Q: What does r2SCAN+rVV10//rev-vdW-DF2 give for the reaction O3* → O2* + O* on Ru(10-11) (remark: the same calculation in rev-vdW-DF2 missed its lab check; it probably has a faster way to split; no saddle, as the path falls straight to the products; a reactant or product has no intact minimum)?
A: The highest energy on the proposed pathway, relative to the vapour-phase reactant is -4.67 eV.

Q: What does rev-vdW-DF2 give for *Al(CH<sub>3</sub>)Br<sub>2</sub> → *Al(CH<sub>3</sub>)Br + *Br over Mo(321) (remark: this method missed its lab check; no saddle, as the path falls straight to the products; a reactant or product has no intact minimum; further bonds break past the saddle)?
A: The highest energy on the proposed pathway, relative to the vapour-phase reactant is -3.30 eV.